DFT results

Task: estimate the CHGNet 0.3.0 (machine-learned potential) result for the (001) surface plane of Ti-Pd compound Ti2Pd3 [Cmcm] (9.1 Å film).
Answer: surface energy 0.88 J/m^2

Q: What does LDA give for the (10-10) surface plane of zinc oxide (ZnO) (5.6 Å film)?
A: The surface energy is 1.34 J/m^2.

Q: What does vdW-DF-C09 give for the (111) surface plane of L12 FeNi3 (8.1 Å film) (remark: doubtful: it includes the strain energy of another functional's geometry)?
A: The surface energy is 2.81 J/m^2.

Q: What does PW91 give for the (11-20) surface plane of cesium potassium bromide (CsKBr2) [R-3m] (5.0 Å film) (remark: doubtful: it includes the strain energy of another functional's geometry)?
A: The surface energy is 0.15 J/m^2.

Q: What does PBE give for the (110) surface plane of W-Mo compound WMo [P4/mmm] (9.0 Å film)?
A: The surface energy is 3.04 J/m^2.

Q: What does PBEsol give for the (010) surface of ScTaO4 [P-1] (15.3 Å film)?
A: The surface energy is 1.93 J/m^2.

Q: What does PET-OMat-S (machine-learned potential) give for the (001) surface plane of scandium aluminum nitride (Sc2AlN3) [Immm] (9.2 Å film)?
A: The surface energy is 2.43 J/m^2.

Q: What does PBE+D3(BJ) give for the (001) surface plane of GeO2 [I4_1/amd] (9.1 Å film) (remark: doubtful: it includes the strain energy of another functional's geometry)?
A: The surface energy is 1.93 J/m^2.